amorphous Al2O3 with 7.2 OH per nm², carrying the product of O-H* + Ru(PhEt)(Et-chd) → O-Ru(PhEt)(Et-chd·H)*, reaction Ru(PhEt)(Et-chd·H)* + H2 → RuH(PhEt)(Et-chd·H)* + H* (with that H on an atom that held the fragment), 1.11 nm² cell by r2SCAN+rVV10 (remark: not checked against measurements; a lower path may exist; one patch of a glass that a learned potential made; the reference surface relaxed to a lower form; the slab has a lower form; the surface rearranged as it relaxed) → saddle-point energy relative to the isolated reactants 0.76 eV
methylated amorphous SiO₂ with 2.8 Si-CH₃/nm² and 1.4 OH/nm² (model of SiOCH), reaction O-[C3H9Si]* + AlCl3 → O-AlCl2* + [C3H9Si]Cl at a full inhibitor layer of (dimethylamino)trimethylsilane (bound by SiMe3(NMe2) + H* → SiC3H9* + C2H7N; 0.7 per nm²), cell footprint 1.45 nm² by r2SCAN+rVV10 (remark: not checked against measurements; one patch of a glass that a learned potential made; the slab may have a lower form) → saddle-point energy relative to the isolated reactants 0.11 eV, activation barrier from the adsorbed state 1.32 eV, energy change of reaction from isolated reactants to adsorbed products -1.05 eV, reaction energy from the separated reactants to the separated products 0.03 eV
bare (111) face of copper, reaction [C4H9S]* + Hf(MeCp)2Me(OMe) → Me* + [C4H9S]Hf(MeCp)2(OMe)* (Hf(MeCp)2Me(OMe) = methoxo(methyl)bis(methylcyclopentadienyl)hafnium) at a full inhibitor layer of butanethiol (bound by BuSH → C4H9S* + ½ H2; 6.1 per nm²), cell footprint 1.48 nm² by optB88-vdW//r2SCAN+rVV10 (remark: not checked against measurements; a higher saddle may lie on the way; an inhibitor lifts off the surface, over an unknown barrier; includes a rearrangement of the surface; the top may be a constrained point on the way into the layer) → saddle-point energy relative to the isolated reactants 1.38 eV
amorphous SiCN:H with a hydrogen content of 39 at.% (simulation cell Si₃₆N₂₂C₂₈H₅₄), reaction Si-N + CH3OH → Si-OCH3 + H-N of one molecule with one Si-N bond, one 1.75 Å bond picked for low TS energy and forming Si–N–Si angles of 113° and 122°, with 1 H and 3 N on the attacked Si and 3 Si on the leaving N by PBE0-D3(BJ) on r2SCAN+rVV10 geometries (remark: barely checked against measurements; the glass is a bond-switching model; probably about 0.2 eV too low, to judge by coupled cluster on molecules; the highest of 2 saddles) → energy of the transition state with respect to the separated reactants (free molecule and glass) 0.43 eV, activation energy relative to the molecule's lowest-energy state next to the bond 1.00 eV
Si₃N₄ (amorphous), reaction Si-N + H2 → Si-H + H-N of one molecule with one Si-N bond, one representative bond, d(Si–N) = 1.74 Å, forming ∠Si–N–Si = 109° and 130°, attacked Si bound to 4 N, leaving N to 3 Si by PBE0-D3(BJ) on r2SCAN+rVV10 geometries (remark: barely checked against measurements; a learned potential made the glass; probably about 0.2 eV too low, to judge by coupled cluster on molecules; the attacked bond doesn't fully break) → energy of the transition state with respect to the separated reactants (free molecule and glass) 2.03 eV, activation energy relative to the molecule's lowest-energy state next to the bond 1.50 eV
bare (110) face of tungsten, reaction HfCl4 → HfCl3* + Cl* at a full inhibitor layer of butyl(dimethylamino)dimethylsilane (bound by SiMe2(nBu)(NMe2) → SiC8H20N* + ½ H2; 2.0 per nm²), cell footprint 1.48 nm² by r2SCAN+rVV10 (remark: not checked against measurements; from a constrained structure, not a true saddle; the inhibitors move aside, over an unknown barrier; the top may be a constrained point on the way into the layer) → saddle-point energy relative to the isolated reactants -0.72 eV, ΔE‡ shift of the TS level by the inhibitor (inhibited − uninhibited, best site on each) 2.30 eV
amorphous TiO2 with 4.1 OH per nm², reaction O-H* + HfCl4 → O-HfCl3* + HCl at a full inhibitor layer of ethanol (bound by EtOH + OH* → C2H5O* + H2O; 4.1 per nm²), less one molecule per cell,, 1.46 nm² cell by r2SCAN+rVV10 (remark: not checked against measurements; from a constrained structure, not a true saddle; one patch of a glass that a learned potential made; the products lie above the transition state) → saddle-point energy relative to the isolated reactants -1.15 eV, ΔE‡ shift of the TS level by the inhibitor (inhibited − uninhibited, best site on each) 0.32 eV
bare TiN(100), reaction MoO2Cl2 → MoO2Cl* + Cl* at a full inhibitor layer of trimethoxy(phenyl)silane (bound by SiPh(OMe)3 → SiC8H11O2* + CH3O*; 1.1 per nm²), less one molecule per cell,, 1.78 nm² cell by rev-vdW-DF2//r2SCAN+rVV10 (remark: not checked against measurements) → saddle-point energy relative to the isolated reactants -3.74 eV, activation barrier from the adsorbed state 0.66 eV, ΔE‡ shift of the TS level by the inhibitor (inhibited − uninhibited, best site on each) -0.48 eV, energy change of reaction from isolated reactants to adsorbed products -4.07 eV
amorphous HfO₂ with 6.7 OH/nm², reaction Ru(tmm)(CO)3 → Ru(tmm)(CO)2* + CO (Ru(tmm)(CO)3 = tricarbonyl(trimethylenemethane)ruthenium) at a full inhibitor layer of (dimethylamino)trimethylsilane (bound by SiMe3(NMe2) + H* → SiC3H9* + C2H7N; 2.5 per nm²), cell footprint 1.19 nm² by optB88-vdW//r2SCAN+rVV10 (remark: not checked against measurements; a higher saddle may lie on the way; an unconfirmed saddle; one patch of a glass that a learned potential made) → saddle-point energy relative to the isolated reactants 2.05 eV, activation barrier from the adsorbed state 2.95 eV, ΔE‡ shift of the TS level by the inhibitor (inhibited − uninhibited, best site on each) 1.47 eV
bare (110) face of molybdenum, reaction MoO2Cl2 → MoO2Cl* + Cl* at a full inhibitor layer of methoxytrimethylsilane (bound by SiMe3(OMe) → SiC4H11O* + ½ H2; 2.6 per nm²), cell footprint 1.54 nm² by rev-vdW-DF2//r2SCAN+rVV10 (remark: not checked against measurements; an unconfirmed saddle) → saddle-point energy relative to the isolated reactants -4.04 eV, activation barrier from the adsorbed state 0.04 eV
SrTiO₃ (amorphous), reaction Sr-O + H2O → Sr-OH + H-O of one molecule with one Sr-O bond, at one typical 2.59 Å bond of the attacked SrO7 unit, leaving-group O attached to 1 Ti and 3 Sr, its other bonds at 106°, 110° and 118° to this one by rev-vdW-DF2 on r2SCAN+rVV10 geometries (remark: barely checked against measurements; a learned potential made the glass; other bonds change too; probably about 0.2 eV too low, to judge by coupled cluster on molecules; the search is unsure in glasses with a metal; the attacked bond doesn't fully break) → energy of the transition state with respect to the separated reactants (free molecule and glass) 0.31 eV, activation energy relative to the molecule's lowest-energy state next to the bond 0.37 eV
bare (0001) face of ruthenium, reaction Ru(dmpd)2 → C14H21Ru* + H* (by C-H scission; Ru(dmpd)2 = bis(2,4-dimethylpentadienyl)ruthenium) at a full inhibitor layer of butanethiol (bound by BuSH → C4H9S* + ½ H2; 5.7 per nm²), less one molecule per cell,, cell footprint 1.57 nm² by r2SCAN+rVV10 (remark: not checked against measurements; an unconfirmed saddle) → saddle-point energy relative to the isolated reactants 2.60 eV, activation barrier from the adsorbed state 3.28 eV, ΔE‡ shift of the TS level by the inhibitor (inhibited − uninhibited, best site on each) 6.26 eV